r2SCAN-L run on RhV3Hf2 [R-3m], neutral Hf_{V} defect, 24-atom cell finished: density of states within about 0.4 eV of the Fermi level = 0.925 states/eV per atom
WC run on Ag3Pt2Y3 [P-62m] finished: density of states within about 0.4 eV of the Fermi level = 0.579 states/eV per atom
DFT-LDA run on Al7Ag5 [P2/m], Sn_{Al} defect (next to 7 Ag and 5 Al), 1 in 14 finished: density of states within about 0.4 eV of the Fermi level = 0.325 states/eV per atom
DFT (PBEsol) run on monteponite (CdO), As_{Cd} defect, 1 in 16 finished: density of states within about 0.4 eV of the Fermi level = 0.049 states/eV per atom
HSE06 hybrid DFT run on Ti2La3N6 [I4/mmm] finished: density of states within about 0.4 eV of the Fermi level = 0.198 states/eV per atom
r2SCAN+rVV10 run on ScTaFe4 [F-43m], neutral N interstitial, 24-atom cell finished: density of states within about 0.4 eV of the Fermi level = 0.570 states/eV per atom, spin polarisation near the Fermi level = -3.17 %, net spin moment of the cell = 28.99 μB, largest spin moment on one atom = 2.529 μB
r2SCAN+SOC run on Zn3Ga2RuSc3 [P-62m] finished: density of states within about 0.4 eV of the Fermi level = 0.732 states/eV per atom
r2SCAN meta-GGA run on Hf3ScN2 [P-3m1], neutral N_{i} defect, 36-atom cell finished: density of states within about 0.4 eV of the Fermi level = 0.547 states/eV per atom